DFT results

Calculations on formation of cyclo[CCCHCHCHCH]* and H* from cyclo[CCHCHCHCHCH]* on the Ru(10-15) facet with rev-vdW-DF2 (remark: this method missed its lab check) yield an activation barrier from the adsorbed reactant of 0.77 eV.
With RPBE//rev-vdW-DF2, we obtain for PH_ads → H_ads + P_ads on the (110) surface of molybdenum an activation barrier from the adsorbed reactant of 0.20 eV.
Calculations on the surface reaction Al(CH<sub>3</sub>)Cl<sub>2</sub>_ads → Al(CH<sub>3</sub>)Cl_ads + Cl_ads on single-crystal Rh(211) with optB88-vdW//rev-vdW-DF2 (remark: the same calculation in rev-vdW-DF2 missed its lab check) yield an activation barrier from the adsorbed reactant of 0.05 eV and an energy of the transition state relative to the gas-phase reactant of -2.63 eV.
With optB88-vdW//rev-vdW-DF2, we obtain for the reaction SiOC(CF3)(CHC(CF3)(O))* → hfac* + Si* on Ir(211) (hfac: hexafluoroacetylacetonate) (remark: the same calculation in rev-vdW-DF2 missed its lab check) an activation barrier from the adsorbed reactant of 1.19 eV.